First-principles data

| compound | system | theory | ECN(O) | average bond distance of O to its bonded neighbors [Å] |
|---|---|---|---|---|
| antipolar orthorhombic (Pbca) HfO2 co-doped with 3.12 cat.% Mg and 3.12 cat.% Mo | stress-free, one quasi-random Hf30MgMoO64 cell | r2SCAN+rVV10 | 3.4 | 2.121 |
| Al,Ta:HfO2, orthorhombic Pbcn, 6.25% Al + 6.25% Ta on cation sites | clamped to the polar phase's (001) plane at 0% biaxial strain, in its own lowest orientation, one quasi-random Hf28Al2Ta2O64 cell | r2SCAN+rVV10 | 2.9 | 2.075 |